First-principles data

compound; symmetry; system; theory; remark; result
a-SiO2 on a-InGaZnO4; -; "Zn atom (bonded to 3 O at 1.86 to 2.25 Å, 1 Zn at 2.59 Å and 1 Ga at 2.79 Å; 1.7 Å from the defect's centre; 0.8 Å into the amorphous InGaZnO4 from the interface) at an O vacancy (charge 0; 2.2 Å into the amorphous InGaZnO4 from the interface) in a stack"; PBEsol ΔSCF on HSE06 geometries; "atoms' shifts narrowly missed their lab check; one small model of the interface"; "core-level Zn 2p binding-energy shift (relative to the same atom without the defect) 0.35 eV; initial-state part of the Zn 2p shift (relative to the same atom without the defect) 1.06 eV; final-state (screening) part of the Zn 2p shift (relative to the same atom without the defect) -0.71 eV"
indium zinc oxide (amorphous, 1 In per 1 Zn); -; "Zn atom (neighbours O at 1.92, 1.96, 2.00 and 2.07 Å; nearest metal Zn at 2.81 Å), defect-free, quenched sample 5"; r²SCAN ΔSCF; "not checked against measurements; a learned potential made the glass"; core-level Zn 2p binding-energy shift (relative to its element's mean in the defect-free film) -0.17 eV
gallium zinc oxide (amorphous, 1 Ga per 2 Zn); -; "Zn atom (neighbours O at 1.83, 1.88 and 1.94 Å; nearest metal Zn at 2.87 Å), defect-free, quenched sample 4"; LAK ΔSCF on r²SCAN geometries; "not checked against measurements; a learned potential made the glass"; core-level Zn 2p binding-energy shift (relative to its element's mean in the defect-free film) 0.33 eV
indium zinc oxide (amorphous, 1 In per 5 Zn); -; "Zn atom (neighbours O at 1.87, 1.93 and 2.15 Å; H at 1.76 Å; nearest metal Zn at 2.58 Å; 1.76 Å from the defect) at an O vacancy holding one H (charge -1; as H on metal; the missing O was bonded to 4 Zn; nearest metals Zn at 1.9 Å, Zn at 1.9 Å, Zn at 2.0 Å, Zn at 2.5 Å and In at 3.0 Å)"; LAK ΔSCF on r²SCAN geometries; "not checked against measurements; a learned potential made the glass; it may ionize in a larger cell; metals trap two of the electrons, and in HSE06 such forms are almost never as stable as charge +1; without the cell's charged background, about 0.2 eV higher per unit of positive charge"; core-level Zn 2p binding-energy shift (relative to its element's mean in the defect-free film) 0.49 eV
gallium zinc oxide (amorphous, 1 Ga per 1 Zn); -; "Zn atom (neighbours O at 1.89, 1.94, 1.97 and 2.09 Å; nearest metal Zn at 2.90 Å; 3.49 Å from the defect) at an O vacancy (charge +2; the missing O was bonded to 1 Ga and 3 Zn; nearest metals Ga at 2.1 Å, Zn at 2.7 Å, Zn at 2.8 Å, Zn at 2.9 Å and Ga at 3.2 Å)"; LAK ΔSCF on r²SCAN geometries; "not checked against measurements; a learned potential made the glass; includes a lasting rearrangement of the glass; without the cell's charged background, about 0.2 eV higher per unit of positive charge"; core-level Zn 2p binding-energy shift (relative to its element's mean in the defect-free film) -0.29 eV
amorphous 4:1:1 indium-gallium-zinc oxide; -; "Zn atom (with a share of the trapped electrons; neighbours O at 1.90, 2.03 and 2.15 Å; nearest metal Ga at 2.41 Å; 1.73 Å from the defect) at an O vacancy (charge 0; the missing O was bonded to 2 In, 1 Ga and 1 Zn; nearest metals Zn at 1.7 Å, Ga at 2.0 Å, In at 2.4 Å, In at 2.6 Å and Ga at 3.2 Å)"; LAK ΔSCF on r²SCAN geometries; "not checked against measurements; a learned potential made the glass"; core-level Zn 2p binding-energy shift (relative to its element's mean in the defect-free film) 0.27 eV
zincblende ZnS; -; sulfur divacancy (Vac_S–Vac_S), charge 0, atom: Zn with 2 S at 2.41 to 2.47 Å and 2 Zn at 2.64 to 2.86 Å, part of the defect; HSE06 ΔSCF on r²SCAN geometries; such values missed their lab check, which had only other elements; core-level Zn 2p binding-energy shift (relative to the perfect crystal) 0.36 eV
amorphous In-Zn oxide (In:Zn = 1:2); -; "Zn atom (neighbours O at 1.97, 2.00, 2.16 and 2.17 Å; H at 1.76 Å; nearest metal Zn at 2.66 Å; 1.76 Å from the defect) at an O vacancy holding one H (charge -1; as H on metal; the missing O was bonded to 2 In and 2 Zn; nearest metals Zn at 1.9 Å, In at 1.9 Å, Zn at 2.4 Å, In at 2.6 Å and Zn at 3.0 Å)"; LAK ΔSCF on r²SCAN geometries; "not checked against measurements; a learned potential made the glass; it may ionize in a larger cell; metals trap two of the electrons, and in HSE06 such forms are almost never as stable as charge +1; without the cell's charged background, about 0.2 eV higher per unit of positive charge"; core-level Zn 2p binding-energy shift (relative to its element's mean in the defect-free film) -0.10 eV
amorphous 1:3:6 indium-gallium-zinc oxide; -; "Zn atom (neighbours O at 1.86, 1.89 and 1.93 Å; nearest metal Ga at 2.98 Å; 3.65 Å from the defect) at interstitial H (charge +1; as a hydroxyl; nearest metals Zn at 2.2 Å, Zn at 2.4 Å, Ga at 2.4 Å, In at 2.7 Å and Zn at 2.8 Å)"; r²SCAN ΔSCF; "not checked against measurements; a learned potential made the glass; without the cell's charged background, about 0.2 eV higher per unit of positive charge"; core-level Zn 2p binding-energy shift (relative to its element's mean in the defect-free film) 0.60 eV
amorphous 2:1:3 indium-gallium-zinc oxide; -; "Zn atom (neighbours O at 1.94, 1.97, 2.10, 2.20 and 2.30 Å; nearest metal Zn at 2.48 Å), defect-free, quenched sample 4"; r²SCAN ΔSCF; "not checked against measurements; a learned potential made the glass"; core-level Zn 2p binding-energy shift (relative to its element's mean in the defect-free film) -0.30 eV
indium zinc oxide (amorphous, 1 In per 3 Zn); -; "Zn atom (neighbours O at 1.98, 2.00 and 2.03 Å; H at 1.59 Å; nearest metal Zn at 2.92 Å; 1.59 Å from the defect) at an O vacancy holding one H (charge -1; as H on metal; the missing O was bonded to 1 In and 3 Zn; nearest metals In at 1.7 Å, Zn at 1.9 Å, Zn at 2.0 Å, Zn at 2.2 Å and Zn at 3.1 Å)"; r²SCAN ΔSCF; "not checked against measurements; a learned potential made the glass; it may ionize in a larger cell; metals trap two of the electrons, and in HSE06 such forms are almost never as stable as charge +1; without the cell's charged background, about 0.2 eV higher per unit of positive charge"; core-level Zn 2p binding-energy shift (relative to its element's mean in the defect-free film) 0.17 eV
ZnSe; -; Sc on the Zn site, charge +1, atom: Zn with 4 Se at 2.43 to 2.50 Å, 4.1 Å from the defect; HSE06 ΔSCF on r²SCAN geometries; such values missed their lab check, which had only other elements; core-level Zn 2p binding-energy shift (relative to the perfect crystal) 0.40 eV
bixbyite In2O3; Ia-3; Zn-Sn pair (Zn_In–Sn_In), charge 0, on the In site with 6 O at 2.13 to 2.23 Å and the In site with 6 O at 2.18 Å, atom: Zn with 6 O at 2.05 to 2.41 Å, part of the defect; r²SCAN ΔSCF; such values missed their lab check, which had only other elements; "core-level Zn 2p binding-energy shift (relative to Zn on In's site at charge -1) 0.51 eV; initial-state part of the Zn 2p shift (relative to Zn on In's site at charge -1) 0.54 eV; final-state (screening) part of the Zn 2p shift (relative to Zn on In's site at charge -1) -0.03 eV"
InGaZnO4 in the amorphous phase; -; "Zn atom (neighbours O at 1.92, 1.95 and 2.16 Å; H at 1.58 Å; nearest metal Ga at 2.84 Å; 1.58 Å from the defect) at an O vacancy holding one H (charge -1; as H on metal; the missing O was bonded to 2 Ga and 1 Zn; nearest metals Ga at 1.5 Å, Ga at 1.5 Å, Zn at 2.0 Å, Zn at 3.8 Å and In at 3.8 Å)"; HSE06 ΔSCF on r²SCAN geometries; "not checked against measurements; a learned potential made the glass; metals trap two of the electrons, and in HSE06 such forms are almost never as stable as charge +1; without the cell's charged background, about 0.2 eV higher per unit of positive charge"; core-level Zn 2p binding-energy shift (relative to its element's mean in the defect-free film) 0.07 eV
gallium zinc oxide (amorphous, 5 Ga per 1 Zn); -; "Zn atom (with a share of the trapped electrons; neighbours O at 1.96, 2.01 and 2.04 Å; nearest metal Ga at 2.54 Å; 2.29 Å from the defect) at interstitial H (charge -1; as a hydroxyl; nearest metals Zn at 2.3 Å, Ga at 2.3 Å, Ga at 2.4 Å, Ga at 2.7 Å and Ga at 3.0 Å)"; LAK ΔSCF on r²SCAN geometries; "not checked against measurements; a learned potential made the glass; metals trap two of the electrons; includes a lasting rearrangement of the glass; without the cell's charged background, about 0.2 eV higher per unit of positive charge"; core-level Zn 2p binding-energy shift (relative to its element's mean in the defect-free film) -0.43 eV
monoclinic Ga2O3; -; Zn-S pair (Zn_Ga–S_O), charge +3, on the Ga site with 6 O at 1.94 to 2.08 Å and the O site with 4 Ga at 1.87 to 2.07 Å, atom: Zn with 4 O at 1.86 to 2.23 Å and 1 S at 2.31 Å, part of the defect; HSE06 ΔSCF on r²SCAN geometries; such values missed their lab check, which had only other elements; core-level Zn 2p binding-energy shift (relative to Zn on Ga's site at charge -1) 2.26 eV